Calculated properties

Calculations on BiNiO2F in Cc with HSE06 yield a calculated smallest direct gap of 3.57 eV. With r2SCAN+rVV10, we obtain for rhombohedral Cu4NiP2 in R-3m a magnetization M of 0.00 μ_B/atom. Calculations on orthorhombic dimanganese boride with r2SCAN yield a shear elastic modulus of 181 GPa and an E of 427 GPa. With r2SCAN+U+rVV10, we obtain for BiCoGaO6 in P321 a magnetization M of 0.00 μ_B/atom. With r2SCAN, we obtain for the (010) surface of Sm2CrNiSi4 in Pmmn a γ_surf of 1.47 J m-2. Calculations on monoclinic InRhSb2 in C2/c with r2SCAN+rVV10 yield a calculated energy gap of 0.00 eV. With r2SCAN+rVV10, we obtain for trigonal WTiS4 in P-3m1 an average volume per atom of 18.5 Å³ per atom. Calculations on tetragonal V2LiF6 in P42/mnm with r2SCAN+U yield a shear elastic modulus of 39 GPa and an E of 101 GPa. Calculations on Magnéli phase trivanadium pentoxide in P2/c with r2SCAN+U fit to orders, Monte Carlo yield a T_C (energy-mapping method) of 146 K. Calculations on V3Se5 in P-1 with r2SCAN+rVV10 yield an average volume per atom of 20.1 Å³ per atom. Calculations on Ta6Co6Si in Cm with r2SCAN yield a crystal density of 13.82 g/cm3, a formation energy with respect to competing phases of 67 meV atom⁻¹, an energy of cohesion of 6.46 eV per atom and a Fermi-level density of states of 0.83 per eV per atom. With r2SCAN, we obtain for orthorhombic InY3N4 in Cmcm a magnetization M of 0.00 μ_B/atom. With r2SCAN+rVV10, we obtain for trigonal Ta2Cu2Se5 in P312 an average volume per atom of 19.9 Å³ per atom. With the RPA on the bulk modulus (on r2SCAN's orbitals), we obtain for B19 IrW in Pmma a bulk modulus K calculated within the RPA of 353 GPa. With r2SCAN+U, we obtain for orthorhombic vanadium monoxide in Cmcm an incompressibility of 184 GPa. Calculations on Ru2SO6 in P212121 with r2SCAN+rVV10 yield a maximum on-site magnetic moment of 0.54 μB, a magnetization of 0.00 T and an abs((N_↑ − N_↓)/(N_↑ + N_↓)) at E_F of 0.00 %. Calculations on Zr3C in R3m with r2SCAN yield a calculated energy gap of 0.00 eV. With r2SCAN+U+rVV10, we obtain for monoclinic VBi2O4 in P2/m an average volume per atom of 17.5 Å³ per atom. Calculations on BiB4N4 in R-3m with vdW-DF3-opt2 yield an E_form of -1.15 eV per atom. With r2SCAN, we obtain for monoclinic MoAl2O6 in C2 an average volume per atom of 15.5 Å³ per atom. With r2SCAN+U, we obtain for monoclinic VTiZrO6 in P2/c a crystal density of 5.09 g/cm3 and a formation energy with respect to competing phases of 7 meV atom⁻¹. Calculations on SrCa2BiN3 in C2/m with r2SCAN yield an E_form of -0.83 eV per atom. With r2SCAN+rVV10, we obtain for orthorhombic Be3HgO4 in Pmn21 a crystal density of 6.32 g/cm3, a formation energy with respect to competing phases of 157 meV atom⁻¹ and an energy of cohesion of 5.20 eV per atom. Calculations on the (321) surface of A15 Nb3Ga in Pm-3n with r2SCAN yield a γ_surf of 2.16 J m-2.